DFT results

Task: estimate the r2SCAN meta-GGA result for an O atom (bonded to 4 Ga; 2.93 Å from the defect) at interstitial H (charge -1; as a hydroxyl; nearest metals Ga at 2.4 Å, Ga at 2.6 Å, Ga at 2.8 Å, Ga at 2.8 Å and Ga at 2.9 Å) in glassy Ga2O3 (remark: not checked against measurements; a learned potential made the glass; metals trap two of the electrons; without the cell's charged background, about 0.2 eV higher per unit of positive charge; with the core hole its sign may differ).
Answer: initial-state contribution to the O 1s binding energy shift from the average over O atoms in the defect-free film 0.23 eV and ΔEB(O 1s, initial state) with respect to the same site in the defect-free cell 0.20 eV

Task: estimate the r2SCAN meta-GGA result for an O atom (bonded to 3 In and 1 Ga; 2.60 Å from the defect) at an O vacancy with one H 2.8 Å away (charge -1; as H on metal; the missing O was bonded to 3 In and 1 Ga; the metals nearest to the vacant site are Ga at 1.4 Å, In at 2.0 Å, In at 2.5 Å, In at 3.6 Å and Ga at 3.9 Å) in amorphous indium gallium zinc oxide with an atomic ratio of In:Ga:Zn = 3:1:1 (remark: not checked against measurements; a learned potential made the glass; metals trap two of the electrons, and in HSE06 such forms are almost never as stable as charge +1; without the cell's charged background, about 0.2 eV higher per unit of positive charge; with the core hole its sign may differ).
Answer: initial-state contribution to the O 1s binding energy shift from the average over O atoms in the defect-free film 0.16 eV and ΔEB(O 1s, initial state) with respect to the same site in the defect-free cell 0.13 eV

Q: What does r2SCAN meta-GGA give for an O atom (neighbours In at 2.08 Å (which has 5 O), In at 2.23 Å (6 O), In at 2.24 Å (5 O), In at 2.28 Å (6 O)) in amorphous In-Zn oxide (In:Zn = 2:1) (defect-free, quenched sample 3) (remark: not checked against measurements; a learned potential made the glass)?
A: The initial-state contribution to the O 1s binding energy shift from the average over O atoms in the defect-free film is 0.09 eV.

Task: estimate the r2SCAN meta-GGA result for an O atom (bonded to 1 In, 1 Ga and 2 Zn; 2.94 Å from the defect) at an O vacancy holding one H (charge +1; as H on metal; the missing O was bonded to 1 In, 1 Ga and 1 Zn; nearest metals Ga at 1.9 Å, In at 2.1 Å, Zn at 2.2 Å, Ga at 3.5 Å and Zn at 3.6 Å) in amorphous indium gallium zinc oxide with an atomic ratio of In:Ga:Zn = 1:4:1 (remark: not checked against measurements; a learned potential made the glass; without the cell's charged background, about 0.2 eV higher per unit of positive charge; with the core hole its sign may differ).
Answer: initial-state contribution to the O 1s binding energy shift from the average over O atoms in the defect-free film 0.13 eV and ΔEB(O 1s, initial state) with respect to the same site in the defect-free cell 0.13 eV